Within HSE, a neutral native indium interstitial in rhombohedral In7AlAs8 (indium aluminum arsenide) (R3m) (48-atom host supercell) is found to have a theoretical gap between filled and empty levels of 0.000 eV.